Calculated properties

- Al(111) with a terrace F density of 3.6 per nm², etch step *AlF + *F → AlF2(g) (the Al is an adatom, and takes F from the terrace), 1.10 nm^2 surface supercell: rev-vdW-DF2//r2SCAN+rVV10 (remark: not checked against measurements) reaction energy with the products still adsorbed -0.52 eV
- a-Hf2Si2O5N2, reaction Si-N + HF → Si-F + H-N of one molecule with one Si-N bond, 2 typical bonds, averaged: PBE0-D3(BJ) on r2SCAN+rVV10 geometries (remark: the same calculation in r2SCAN+rVV10 missed its lab check on reaction energies; a learned potential made the glass; the search is unsure in glasses with a metal; many such bonds gave no path; at some sites the attacked bond doesn't fully break) energy of the product minus that of the free molecule plus the empty glass -0.36 eV
- gaseous SeS2⁻, doublet, anion of: selenium disulfide: ωB97X-D3(BJ) vibrational wavenumber in the harmonic approximation (mode 1 out of 3, lowest first) 187 cm⁻¹, vibrational wavenumber in the harmonic approximation (mode 2 out of 3, lowest first) 485 cm⁻¹, vibrational wavenumber in the harmonic approximation (mode 3 out of 3, lowest first) 486 cm⁻¹
- AlH(CH3)2I* → AlH(CH3)I* + CH3* on Al-terminated Al3Ta(110): optB88-vdW//rev-vdW-DF2 (remark: this method puts whole depositions too far uphill) ΔE_rxn (species adsorbed separately) -0.28 eV
- fluorinated β-Ga2O3(010) (rearranged, terminal + bridging F) with 1.5 HF/nm² adsorbed, 1.37 nm^2 surface supercell: r2SCAN+rVV10 (remark: a rebuilt layer, which a real surface needn't reach) Ev of the slab's upper half relative to E_vac -9.22 eV, LUMO energy of the top half of the slab with respect to the vacuum level -5.86 eV
- the gas-phase dissociation SbH2Me⁺ → SbH2⁺ + CH3: ωB97M-V//ωB97X-D3(BJ) (remark: not checked against measurements) dissociation energy at 0 K 2.34 eV
- gaseous SiClBr2I, name: dibromochloroiodosilane: B2GP-PLYP-D3(BJ)//ωB97X-D3(BJ) (remark: not checked against measurements) VEA 0.14 eV, EA_ad 1.34 eV, anion vertical detachment energy 2.73 eV
- clean ruthenium (0001) surface, RuO4 adsorbed on a full inhibitor layer of ethanethiol (bound by EtSH → C2H5S* + ½ H2; 6.3 per nm²), simulation cell cross-section 1.57 nm²: transition-state theory on r2SCAN+rVV10 (remark: not checked against measurements; each molecule is taken to wait as the bound ion; it binds more strongly between the inhibitors; the adsorbed precursor is ionized, so this holds only at about one per cell; with estimated vibrations) activation energy of non-dissociative desorption at 250 °C (Arrhenius) 1.35 eV, log10 of the pre-exponential for desorption of the adsorbed molecule without reaction, in s⁻¹, at 250 °C 15.4, common logarithm of k_des in s⁻¹ for the molecularly adsorbed species leaving intact at 150 °C -0.7, common logarithm of k_des in s⁻¹ for the molecularly adsorbed species leaving intact at 250 °C 2.4, common logarithm of k_des in s⁻¹ for the molecularly adsorbed species leaving intact at 350 °C 4.5
- ε1-Cu3Ge (Pmmn, #59), upper face (110), I parallel to the (110) plane and ⊥ [001], single grain, diffuse surfaces (p = 0), lattice parameters with a less than b: r2SCAN + a Boltzmann size-effect model (remark: not checked against measurements; its bulk resistivity comes from a calculation that missed its lab check) resistivity of a 5 nm wide square wire at 295 K 23.9 μΩ·cm, resistivity of a 10 nm wide square wire at 295 K 15.5 μΩ·cm, resistivity of a 20 nm wide square wire at 295 K 11.1 μΩ·cm
- pristine bixbyite In2O3(111) surface, ligand transfer O* + BBr3 → O-BBr2* + Br*, which hands Br to a top In atom (originally bonded to 5 O), 1.78 nm^2 surface supercell: r2SCAN+rVV10 ΔZPE of adsorption before reaction 0.03 eV
- wurtzite AlN (P63mc), interstitial Fe: r2SCAN meta-GGA (remark: a lower state may be missing) Fe local moment for q = +1 (PAW sphere) 2.62 μB, Fe local moment for q = 0 (PAW sphere) 1.85 μB, Fe local moment for q = -1 (PAW sphere) 1.02 μB
- polar orthorhombic (Pca21) Hf0.5Zr0.5O2 with Ge on 6.25% of the cation sites, stress-free, one quasi-random Hf15Zr15Ge2O64 cell, uniform polarization reversal through the tetragonal structure: DFT-LDA (remark: the same calculation in r2SCAN+rVV10 missed its lab check; real films switch at far lower fields) intrinsic coercive field from the maximum slope of the switching path, forward 10.0 MV/cm, intrinsic coercive field from the maximum slope of the switching path, backward 9.1 MV/cm